Calculations on Na$_2$Fe(CO$_3$)$_2$ in R$\bar{3}$, No. 148 with r²SCAN yield a calculated E$_{gap}$ of 0.87 eV.
Calculations on Lu$_2$NiGe$_3$ in P6/mmm, No. 191 (compare: mixture) with RPBE yield a V$_0$ (RPBE) of 19.58 Å^3/atom and a formation energy computed using the RPBE functional of -0.593 eV atom⁻¹.